Simulation summary

(0001) face of beta-Si3N4 carrying 6.0 NH2 and 6.0 NH groups per square nanometer, etch step (*N)SiF3 + CHF3(g) → *N(CHF2) + SiF4(g) (CHF3 breaking the last Si-N back bond; once the site has reacted with 2 HF), 1.50 nm² cell | HSE06-D3(BJ)//r²SCAN+rVV10 with a ωB97M-V cluster correction (remark: not checked against measurements) | binding energy of the reactant to the surface (negative if bound): -0.32 eV | ΔE (separated reactants → separated products): -0.30 eV | adsorbed product complex energy with respect to the isolated reactants: -0.68 eV
N* on α-cristobalite SiO2(101) with an OCH3 density of 4.9 nm⁻², coverage 0.61 per nm² | ωB97M-V//r²SCAN+rVV10 (remark: not checked against measurements; at best metastable, as a reacted form is lower in r2SCAN+rVV10) | E_ads (negative for stable adsorption): -0.08 eV | adsorption energy with respect to 1/2 N2(g): 4.93 eV
PtSSe (Se-Pt-S upward) on HfS2, AbC AcB stacked heterobilayer, sites lettered from the bottom, anions in capitals, strained to a common lattice | optB86b-vdW (remark: not checked against measurements) | potential step ΔV (upper minus lower vacuum): -713.3 mV | wavenumber of the rigid-layer shear mode: 15.0 1/cm | interlayer breathing mode frequency in the rigid-layer approximation: 29.6 1/cm
HCHO* → CH2* + O* on Ir(111) precovered with 2.9 CH2CHCH2/nm², 1.03 nm² cell | RPBE//rev-vdW-DF2 (remark: not checked against measurements) | reaction energy with each species adsorbed separately: -0.22 eV